At the r2SCAN level, Au_i in m-hafnia (net spin moment: 1 μB for charge +2, 0 μB for charge +1) (remark: one charge is never the lowest (negative U)) shows a mass-weighted lattice relaxation ΔQ between the +2 and +1 charge states of 13.56 amu^½ Å and a largest atomic displacement between the +2 and +1 charge states of 0.89 angstrom. At the ωB97M-V//r2SCAN+rVV10 level, adsorption system of SnBr4 on hydroxylated Al2O3(0001) (α phase), 15.3 bridging OH nm^-2 (molecular adsorption, coverage 0.73 nm⁻²) (remark: not checked against measurements; a bond of the surface opens) shows an adsorption energy E_ads (negative = exothermic) of -0.83 eV. According to scalar-relativistic Hartree-Fock, a neutral Sc atom interacting with a neutral As atom in vacuum (most stable electronic state found, E = 0 for the dissociated atoms) (remark: not checked against measurements) has an energy relative to the separated atoms at R = 0.6 Å of 681.7 eV, an energy relative to the separated atoms at R = 0.7 Å of 414.5 eV, an energy relative to the separated atoms at R = 0.8 Å of 267.9 eV, an energy relative to the separated atoms at R = 0.9 Å of 176.8 eV, an energy relative to the separated atoms at R = 1 Å of 116.9 eV and an energy relative to the separated atoms at R = 1.1 Å of 76.89 eV. According to r2SCAN, an O atom (neighbours Ga at 1.90 Å (which has 4 O), Ga at 1.93 Å (4 O), Zn at 1.99 Å (3 O), Zn at 2.20 Å (4 O); 2.45 Å from the defect) at an O vacancy holding two H (charge +1; as two H on metals; the missing O was bonded to 2 Ga and 1 Zn; nearest metals Ga at 2.0 Å, Zn at 2.0 Å, Ga at 2.4 Å, Zn at 3.1 Å and Ga at 3.2 Å) in amorphous Ga-Zn oxide (Ga:Zn = 1:1) (remark: a learned potential made the glass; the structure isn't a minimum in HSE06; this form is never the stable one in HSE06) has a ¹⁷O Fermi contact term of -48.2 MHz, a smallest-magnitude principal value of the ¹⁷O hyperfine tensor of -39.0 MHz, an intermediate-magnitude principal component of the oxygen-17 hyperfine interaction of -39.2 MHz and a largest-magnitude principal value of the ¹⁷O hyperfine tensor of -66.3 MHz. At the transition-state theory on HSE06-D3(BJ)//r2SCAN+rVV10 level, the reaction O-H* + Hf(NMe2)4 → O-Hf(NMe2)3* + HNMe2 (Hf(NMe2)4 = tetrakis(dimethylamido)hafnium) at a full inhibitor layer of pivalic acid (bound by tBuCOOH + OH* → C5H9O2* + H2O; 2.8 per nm²), less one molecule per cell, on amorphous SiO2 surface with an OH density of 4.1 nm⁻² (at a gas pressure of 10 Pa, in a 1.45 nm² simulation cell) (remark: not checked against measurements; from a constrained structure, not a true saddle; one patch of a glass that a learned potential made; the slab has a lower form; the true top may be higher; with estimated vibrations) shows an Ea(from adsorbed state, 250 °C) in the Arrhenius rate law of 0.46 eV, a log10 of the rate constant from the adsorbed state in s⁻¹ at 250 °C of 5.5, a log10(k_−1/s⁻¹) for the reverse step at 250 °C of -0.6 and a log10 of the reactive sticking probability at 250 °C of -5.0. At the r2SCAN ΔSCF on HSE06 geometries level, an N atom (bonded to 3 Si at 1.75 to 1.81 Å; 1.2 Å into the amorphous Si3N4 from the interface) in a stack of Si3N4 on Si(111) (remark: atoms' shifts narrowly missed their lab check; one small model of the interface) shows a ΔBE(N 1s) vs. the amorphous Si3N4 interior mean of -0.34 eV. According to r2SCAN, F impurity in the Σ5 (001) twist GB of fcc Ir (0.74 nm² per solute atom) (remark: this method missed its lab check) has a min E_seg vs. substitutional solute in bulk Ir (E_seg < 0: segregation favored) of -1.64 eV. At the ωB97M-V//ωB97X-D3(BJ) level, gaseous WHCl2⁺ (cation of: dichlorohydridotungsten) shows a multiplicity of the electronic ground state of 3.